Calculated properties

Sc4AgZn (P4/mmm) | DFT-PBEsol | average DOS within approximately ±0.4 eV of the Fermi level 1.369 states/eV per atom
Ra2Sn (Fm-3m), (111) surface, 19.6 Å film | DFT-HSE06 | surface formation energy 0.28 J m⁻²
B2 TiCo (Pm-3m), Lu substituting for Ti, 1 in 16 | PBEsol+DMFT | maximum PM-phase persistent d-shell moment 0.516 μ_B | instantaneous d-shell moment (maximum over sites) 1.624 μ_B
LaZnAl (Imm2) | DFT-HSE06 | average DOS within approximately ±0.2 eV of the Fermi level 0.367 states/eV per atom
lapieite (CuNiSbS3), (010)-oriented surface, 11.1 Å thick | PET-OMat-S (machine-learned potential) | surface formation energy 0.50 J m⁻²
(11-20) Pb3Sn2S2Se3 surface (R3m), 6.3 Å thick | DFT-HSE06 (remark: doubtful: the cells may differ in a second way, such as a distortion that only some of them made, so their differences needn't come from the stated change) | VBM depth below vacuum 4.62 eV
SrRuNiO6 (P312), (11-20) surface, 5.0 Å film | DFT-PBEsol | total magnetic moment per atom 0.44 μ_B/atom
orthorhombic perovskite zinc metagermanate, Cu substituting for Ge, site fraction 1/8 | DFT-r2SCAN | total spin magnetic moment of the cell 1 μ_B | maximum local spin moment 0.551 μ_B
Zr3RhGa5 (P31m), neutral missing Ga atom (9-fold site), 27-atom supercell | HISS | average DOS within approximately ±0.4 eV of the Fermi level 0.276 states/eV per atom
Al4AsSb3 (P3m1), (11-20) surface, 8.5 Å film | EV93 | electron affinity 3.34 eV
(110) V9Ir surface (C2/m), 7.9 Å thick | DFT-HSE06 | electron work function 4.24 eV
(11-20) KIrS2 surface (P-3m1), 14.7 Å thick | HSE12+SOC | computed lowest direct bandgap 1.822 eV
Sc2Co3Pt (R-3m), neutral missing Sc atom, supercell size: 24 atoms, reference: pure elements | DFT-PBEsol | formation energy E_f 3.07 eV
delafossite PdCoO2 (R-3m), Pt substituting for Pd, 25% Pt-doped | DFT-r2SCAN | cell parameter a 2.825 Å | c lattice constant 17.77 Å | average nearest-neighbor distance at the 2-coordinate dopant site 1.992 Å | volume change per atom 0.064 %
MgNi3F8 (R-3m), 2D form, thickness of 2 layers | OFR2 | VBM depth below vacuum 7.22 eV
TiIrPt2 (P4/mmm), Au substituting for Pt, site fraction 1/16 | r2SCAN+rVV10 | substitutional energy 1.11 eV
(001) NiCr2S4 surface (C2/m), 15.4 Å thick | DFT-PBEsol | surface formation energy 1.38 J m⁻²
Sc8As3PSe4 (R-3m) | r2SCAN+SOC | average DOS within approximately ±0.4 eV of the Fermi level 0.410 states/eV per atom
CaLa2Se4 (I-42d) | DFT-r2SCAN | cell parameter a 9.032 Å | c lattice constant 9.117 Å
(311) dipalladium silicide surface (Fm-3m), 11.9 Å thick | DFT-PBEsol | surface formation energy 1.71 J m⁻²
orthorhombic calcium titanium trioxide, Lu substituting for Ca, site fraction 1/8 | MVS | computed widest DOS gap near the Fermi level E_F 3.119 eV | computed energy gap between occupied and unoccupied states 0.000 eV [expt.: undoped CaTiO3 (perovskite, Pnma): band gap = 3.5 eV (approximate)]
Ba2CaMg3 (P4/mmm), La substituting for Ca, site fraction 1/4 | r2SCAN+SOC | average DOS within approximately ±0.4 eV of the Fermi level 0.902 states/eV per atom
PdTl2F6 (P-3m1), Pb substituting for Tl, site fraction 1/6 | DFT-r2SCAN | substitutional energy -0.76 eV
Ir2CoZn, (100) surface slab, about 9 Å thick, with nickel in place of the outermost cobalt | DFT-r2SCAN (remark: doubtful) | average DOS within approximately ±0.2 eV of the Fermi level 0.789 states/eV per atom | spin polarization near E_F -6.36 % | maximum local spin moment 1.805 μ_B